With r2SCAN meta-GGA, we obtain for TaCaN₂ (R-3m, rhombohedral) a logarithmic average phonon frequency ω_log in r2SCAN of 18.0 meV, a r2SCAN London penetration depth λL in the clean limit of 55 nm, a clean-limit coherence length (r2SCAN) of 22 nm, a spread of SC gap Δ(k) over the FS, r2SCAN of 26 % and a twice the first moment of the Eliashberg function α²F(ω) in r2SCAN of 1296 meV². Calculations on AlRu₃Si₂ (Pmma, orthorhombic) with r2SCAN meta-GGA yield a logarithmic average phonon frequency ω_log in r2SCAN of 22.6 meV and a twice the first moment of the Eliashberg function α²F(ω) in r2SCAN of 122 meV². Calculations on Sc₆GeS₃ (C2/m, monoclinic) with r2SCAN meta-GGA yield a logarithmic average phonon frequency ω_log in r2SCAN of 20.8 meV and a twice the first moment of the Eliashberg function α²F(ω) in r2SCAN of 195 meV². With r2SCAN meta-GGA, we obtain for testibiopalladite (PdSbTe) a logarithmic average phonon frequency ω_log in r2SCAN of 11.6 meV and a twice the first moment of the Eliashberg function α²F(ω) in r2SCAN of 63 meV².